First-principles data

Se₂Cl in C2/m, tellurium at the selenium position (3-fold site), 1-in-24 replacement by HSE06+D3(BJ) => calculated largest gap near EF 1.481 eV, calculated gap between the highest occupied and lowest unoccupied levels 1.481 eV
BaAgInP₂ in C2/m, neutral phosphorus-site vacancy (3-fold site), 30 atoms per supercell by r²SCAN => calculated largest gap near EF 0.229 eV, calculated gap between the highest occupied and lowest unoccupied levels 0.000 eV